DFT results

Formula  Case  Method  Remark  Result
gas-phase reaction BHCl2 → BCl2 + H  -  r²SCAN+rVV10//PBE0-D3(BJ)  not checked against measurements  molar enthalpy of reaction at 298 K 413.9 kJ mol⁻¹
gas-phase reaction CH2CHNCH2 → CH2CH + CH2N  -  PBE0-D3(BJ)  not checked against measurements  molar enthalpy of reaction at 298 K 364.3 kJ mol⁻¹; reaction entropy ΔS at T = 298 K and p = 1 bar 178 J/(mol K)
gas-phase reaction CH3NC(CH3)NCH2 → CH3CNCH3 + CH2N  -  r²SCAN+rVV10//PBE0-D3(BJ)  not checked against measurements  molar enthalpy of reaction at 298 K 291.4 kJ mol⁻¹
the gas-phase ligand exchange Ru(C2H5)Cp(CO)2 + BH3 → RuHCp(CO)2 + BH2CH2CH3  -  ωB97M-V//ωB97X-D3(BJ)  not checked against measurements  enthalpy change from reactants to products at 298 K -81.9 kJ mol⁻¹; Gibbs free energy change for the reaction at 100 °C and 1 bar -96.2 kJ mol⁻¹; Gibbs free energy change for the reaction at 200 °C and 1 bar -100.1 kJ mol⁻¹; Gibbs free energy change for the reaction at 300 °C and 1 bar -104.1 kJ mol⁻¹; Gibbs free energy change for the reaction at 400 °C and 1 bar -108.1 kJ mol⁻¹
homogeneous gas reaction VOCl3 + NH3 → V(NH2)(OH)Cl3 (addition route)  -  PBE0-D3(BJ)//ωB97X-D3(BJ)  not checked against measurements  enthalpy change from reactants to products at 298 K 86.2 kJ mol⁻¹
gas-phase reaction AlH2(acac) → AlH(CH3C(O)CHC(CH2)O) + H2  acac: acetylacetonate  r²SCAN-D4//PBE0-D3(BJ)  the same calculation in ωB97M-V missed its lab check  molar enthalpy of reaction at 298 K 122.3 kJ mol⁻¹
gas-phase ligand-exchange reaction Rh(CH2CHCH2)3 + BCl3 → Rh(CH2CHCH2)2Cl + BCl2CH2CHCH2  -  PBE0-D3(BJ)//ωB97X-D3(BJ)  not checked against measurements  enthalpy change from reactants to products at 298 K 18.1 kJ mol⁻¹
gas-phase reaction BH2Br → BH + HBr  -  ωB97M-V//PBE0-D3(BJ)  not checked against measurements  molar enthalpy of reaction at 298 K 428.5 kJ mol⁻¹
the gas-phase silylation Rh(CH2CHCH2)(CO)2 + SiH4 → Rh(SiH3)(CO)2 + CH3CHCH2  -  PBE0-D3(BJ)//ωB97X-D3(BJ)  not checked against measurements  enthalpy change from reactants to products at 298 K 54.3 kJ mol⁻¹
gas-phase reaction SnMe3(NiPr2) → SnHMe3 + iPrN=CMe2  -  PBE0-D3(BJ)  not checked against measurements  reaction enthalpy change, ΔH_rxn (298 K) 66.0 kJ mol⁻¹; reaction entropy ΔS_r (298 K, 1 bar) 186 J/(mol K)
gas-phase reaction AlH2(SMe) → AlH + MeSH  -  r²SCAN-D4//PBE0-D3(BJ)  not checked against measurements  reaction enthalpy change, ΔH_rxn (298 K) 246.5 kJ mol⁻¹
gas-phase reaction GaMe2(NHtBu) → GaMe2(NH2) + Me2C=CH2  -  ωB97M-V//PBE0-D3(BJ)  not checked against measurements  reaction enthalpy change, ΔH_rxn (298 K) 59.3 kJ mol⁻¹; ΔG_rxn at 298 K and 1 bar 3 kJ mol⁻¹; ΔG_rxn at 500 K and 1 bar -36 kJ mol⁻¹; ΔG_rxn at 700 K and 1 bar -75 kJ mol⁻¹
gas-phase reaction CH3CH2SH + Si(OH)(OSiH3)3 → H2O + Si(OSiH3)3(SCH2CH3)  second reactant: a molecular model of a lone silanol; surface modeled: silica  PBE0-D3(BJ)//ωB97X-D3(BJ)  not checked against measurements  enthalpy change from reactants to products at 298 K 43.0 kJ mol⁻¹
gas-phase reaction RhCp(chd) + H2 → RhH(chd) + CpH  chd: 1,3-cyclohexadiene  ωB97M(2)//PBE0-D3(BJ)  not checked against measurements  reaction enthalpy change, ΔH_rxn (298 K) 270.9 kJ mol⁻¹
the gas-phase reaction Al(N(CH3)2)2(Me-amd) → Al(N(CH3)2)(Me-amd) + N(CH3)2  Me-amd: N,N'-dimethylacetamidinate  PBE0-D3(BJ)  not checked against measurements  molar enthalpy of reaction at 298 K 371.6 kJ mol⁻¹; reaction entropy ΔS at T = 298 K and p = 1 bar 200 J/(mol K)
the gas-phase reaction In(iPr-amd) + H2O → In(OH) + HiPr-amd  iPr-amd: N,N'-diisopropylacetamidinato  ωB97M-V//PBE0-D3(BJ)  not checked against measurements  reaction enthalpy change, ΔH_rxn (298 K) 15.6 kJ mol⁻¹; ΔG_rxn at 298 K and 1 bar 9 kJ mol⁻¹; ΔG_rxn at 500 K and 1 bar 3 kJ mol⁻¹; ΔG_rxn at 700 K and 1 bar -4 kJ mol⁻¹